Calculated properties

compound & system & functional & remark & result \\
\hline
amorphous gallium zinc oxide with an atomic Ga:Zn ratio of 5:1 & Ga atom (neighbours O at 1.81, 1.83, 1.90 and 1.93 Å; nearest metal Ga at 2.74 Å; 2.48 Å from the defect) at interstitial H (charge +1; as a hydroxyl; nearest metals Ga at 2.5 Å, Ga at 2.5 Å, Ga at 2.8 Å, Zn at 3.1 Å and Zn at 3.3 Å) & r2SCAN & not checked against measurements; a learned potential made the glass; without the cell's charged background, about 0.2 eV higher per unit of positive charge; with the core hole its sign may differ & initial-state Ga 1s core-level shift (CLS) from the mean Ga binding energy in the defect-free film 0.54 eV; initial-state contribution to the Ga 1s binding energy shift, referenced to the same atom with no defect present 0.67 eV \\
amorphous In-Ga oxide (In:Ga = 1:5) & Ga atom (bonded to 4 O; 2.84 Å from the defect) at an O vacancy holding one H (charge -1; as H on metal; the missing O was bonded to 3 Ga; nearest metals Ga at 1.7 Å, Ga at 1.8 Å, Ga at 2.2 Å, In at 3.2 Å and Ga at 3.4 Å) & r2SCAN & not checked against measurements; a learned potential made the glass; metals trap two of the electrons, and in HSE06 such forms are almost never as stable as charge +1; without the cell's charged background, about 0.2 eV higher per unit of positive charge; with the core hole its sign may differ & initial-state Ga 1s core-level shift (CLS) from the mean Ga binding energy in the defect-free film -0.16 eV; initial-state contribution to the Ga 1s binding energy shift, referenced to the same atom with no defect present -0.36 eV \\
amorphous indium gallium oxide with an atomic In:Ga ratio of 1:2 & Ga atom (bonded to 4 O; 2.44 Å from the defect) at interstitial H (charge -1; as a hydroxyl; nearest metals Ga at 2.4 Å, In at 2.7 Å, Ga at 2.8 Å, Ga at 3.1 Å and Ga at 3.2 Å) & r2SCAN & not checked against measurements; a learned potential made the glass; metals trap two of the electrons, and in HSE06 such forms are almost never as stable as charge +1; includes a lasting rearrangement of the glass; without the cell's charged background, about 0.2 eV higher per unit of positive charge; with the core hole its sign may differ & initial-state Ga 1s core-level shift (CLS) from the mean Ga binding energy in the defect-free film -0.43 eV; initial-state contribution to the Ga 1s binding energy shift, referenced to the same atom with no defect present -0.17 eV \\
amorphous 1:4:1 indium-gallium-zinc oxide & Ga atom (bonded to 5 O; to 6 O without the defect; 2.34 Å from the defect) at an O vacancy holding one H (charge +1; as H on metal; the missing O was bonded to 1 In, 2 Ga and 1 Zn; nearest metals Ga at 1.8 Å, Zn at 2.1 Å, Ga at 2.3 Å, In at 2.4 Å and Ga at 3.5 Å) & r2SCAN & not checked against measurements; a learned potential made the glass; without the cell's charged background, about 0.2 eV higher per unit of positive charge; with the core hole its sign may differ & initial-state Ga 1s core-level shift (CLS) from the mean Ga binding energy in the defect-free film 0.27 eV; initial-state contribution to the Ga 1s binding energy shift, referenced to the same atom with no defect present 0.37 eV \\
amorphous Ga2O3 & Ga atom (bonded to 4 O; 3.73 Å from the defect) at an O vacancy with one H 3.0 Å away (charge -1; as H on metal; the missing O was bonded to 3 Ga; the metals nearest to the vacant site are Ga at 1.5 Å, Ga at 1.8 Å, Ga at 2.3 Å, Ga at 3.2 Å and Ga at 3.5 Å) & r2SCAN & not checked against measurements; a learned potential made the glass; metals trap two of the electrons; without the cell's charged background, about 0.2 eV higher per unit of positive charge; with the core hole its sign may differ & initial-state Ga 1s core-level shift (CLS) from the mean Ga binding energy in the defect-free film 0.19 eV; initial-state contribution to the Ga 1s binding energy shift, referenced to the same atom with no defect present 0.05 eV \\
amorphous Ga-Zn oxide (Ga:Zn = 1:1) & Ga atom (bonded to 4 O; 3.53 Å from the defect) at an O vacancy holding one H (charge +1; as H on metal; the missing O was bonded to 2 Ga and 1 Zn; nearest metals Ga at 1.8 Å, Zn at 2.0 Å, Ga at 2.8 Å, Ga at 3.5 Å and Ga at 3.6 Å) & r2SCAN & not checked against measurements; a learned potential made the glass; without the cell's charged background, about 0.2 eV higher per unit of positive charge; with the core hole its sign may differ & initial-state Ga 1s core-level shift (CLS) from the mean Ga binding energy in the defect-free film 0.36 eV; initial-state contribution to the Ga 1s binding energy shift, referenced to the same atom with no defect present 0.24 eV \\
amorphous In-Ga-Zn oxide (In:Ga:Zn = 1:2:1) & Ga atom (bonded to 5 O; 3.52 Å from the defect) at interstitial H (charge -1; as H on metal; nearest metals Zn at 1.6 Å, Zn at 1.8 Å, Zn at 2.9 Å, In at 3.3 Å and Ga at 3.5 Å) & r2SCAN & not checked against measurements; a learned potential made the glass; usually not the lowest form at this charge; includes a lasting rearrangement of the glass; without the cell's charged background, about 0.2 eV higher per unit of positive charge; with the core hole its sign may differ & initial-state Ga 1s core-level shift (CLS) from the mean Ga binding energy in the defect-free film -0.07 eV; initial-state contribution to the Ga 1s binding energy shift, referenced to the same atom with no defect present -0.05 eV \\
underdense amorphous InGaZnO4 of density 5.24 g/cm³ & Ga atom (with a share of the trapped electrons; neighbours O at 1.88, 1.89 and 1.93 Å; nearest metal Ga at 2.56 Å; 1.48 Å from the defect) at an O vacancy with one H 2.8 Å away (charge -1; as H on metal; the missing O was bonded to 2 Ga and 2 Zn; the metals nearest to the vacant site are Ga at 1.5 Å, Ga at 1.6 Å, Zn at 2.5 Å, Zn at 2.8 Å and Ga at 3.6 Å) & r2SCAN & not checked against measurements; a learned potential made the glass; metals trap two of the electrons, and in HSE06 such forms are almost never as stable as charge +1; without the cell's charged background, about 0.2 eV higher per unit of positive charge; with the core hole its sign may differ & initial-state Ga 1s core-level shift (CLS) from the mean Ga binding energy in the defect-free film -0.03 eV; initial-state contribution to the Ga 1s binding energy shift, referenced to the same atom with no defect present -0.02 eV \\
amorphous indium gallium oxide with an atomic In:Ga ratio of 2:1 & Ga atom (bonded to 5 O; 2.37 Å from the defect) at interstitial H (charge +1; as a hydroxyl; nearest metals Ga at 2.4 Å, In at 2.6 Å, Ga at 2.7 Å, In at 2.7 Å and Ga at 2.8 Å) & r2SCAN & not checked against measurements; a learned potential made the glass; without the cell's charged background, about 0.2 eV higher per unit of positive charge; with the core hole its sign may differ & initial-state Ga 1s core-level shift (CLS) from the mean Ga binding energy in the defect-free film 0.18 eV; initial-state contribution to the Ga 1s binding energy shift, referenced to the same atom with no defect present 0.34 eV \\
amorphous gallium zinc oxide with an atomic Ga:Zn ratio of 2:1 & Ga atom (neighbours O at 1.83, 1.84 and 1.87 Å; H at 1.59 Å; nearest metal Ga at 2.90 Å; 1.59 Å from the defect) at an O vacancy holding one H (charge +1; as H on metal; the missing O was bonded to 2 Ga and 1 Zn; nearest metals Ga at 1.7 Å, Zn at 2.0 Å, Ga at 2.5 Å, Zn at 2.9 Å and Ga at 3.1 Å) & r2SCAN & not checked against measurements; a learned potential made the glass; includes a lasting rearrangement of the glass; without the cell's charged background, about 0.2 eV higher per unit of positive charge; with the core hole its sign may differ & initial-state Ga 1s core-level shift (CLS) from the mean Ga binding energy in the defect-free film 0.00 eV; initial-state contribution to the Ga 1s binding energy shift, referenced to the same atom with no defect present 0.19 eV \\
amorphous 1:3:2 indium-gallium-zinc oxide & Ga atom (neighbours O at 1.85, 1.86, 1.88, 1.89 and 2.33 Å; nearest metal Ga at 2.89 Å), pristine, quenched model 8 & r2SCAN & not checked against measurements; a learned potential made the glass & initial-state Ga 1s core-level shift (CLS) from the mean Ga binding energy in the defect-free film -0.06 eV \\
amorphous 3:2:1 indium-gallium-zinc oxide & Ga atom (bonded to 4 O; 2.57 Å from the defect) at interstitial H (charge -1; as a hydroxyl; nearest metals Ga at 2.6 Å, Ga at 2.6 Å, In at 2.6 Å, Ga at 2.6 Å and In at 2.7 Å) & r2SCAN & not checked against measurements; a learned potential made the glass; it may ionize in a larger cell; metals trap two of the electrons, and in HSE06 such forms are almost never as stable as charge +1; without the cell's charged background, about 0.2 eV higher per unit of positive charge; with the core hole its sign may differ & initial-state Ga 1s core-level shift (CLS) from the mean Ga binding energy in the defect-free film 0.08 eV; initial-state contribution to the Ga 1s binding energy shift, referenced to the same atom with no defect present 0.32 eV \\